Computed values

With r2SCAN+U, we obtain for Ba3MgNp2O9 (space group C2) a ΔE_hull of 37 meV per atom and a ρ_calc of 7.53 g cm⁻³.
Calculations on GaVI4 (space group P2/m) with r2SCAN+U+rVV10 yield a calculated band gap including spin-orbit coupling of 0.00 eV.
With r2SCAN+rVV10, we obtain for La6SeS5 (space group C2/m) a wavelength of the reflectance dip of 520 nm and a reflectance R(λ_dip) of 17 %.
Calculations on Rb2Ag2HfTe4 (space group C222) with r2SCAN+rVV10 yield a C44 of 9.3 GPa, a C55 of 12.1 GPa and a C66 of 10.1 GPa.